{"formula": "amorphous gallium-zinc oxide (1:5 Ga:Zn)", "case": "Ga atom (bonded to 4 O at 1.82 to 1.88 Å) (the higher in coupling of 2 such), defect-free, quenched sample 7", "xc": "DFT-r2SCAN", "remark": "such values missed their lab check; a learned potential made the glass", "⁷¹Ga quadrupole coupling C_Q (eQV_zz/h) [MHz]": 13.5, "EFG asymmetry parameter η": 0.79}
{"formula": "a 4-atom Zn cluster on bare TaC(100)", "case": "lowest form found, unreacted with the surface", "xc": "r2SCAN+rVV10", "remark": "this method missed its lab check", "energy gain per atom on clustering of isolated adatoms (positive if clustering is favourable) [eV]": 0.59, "E_detach (one atom to an isolated adatom) [eV]": 0.91, "energy per atom relative to the bulk metal [eV]": 0.39, "binding energy per atom relative to free atoms (positive = bound) [eV]": 1.30, "E_2 + E_2 − EN (adsorbed clusters, N the total number of atoms) [eV]": 1.07}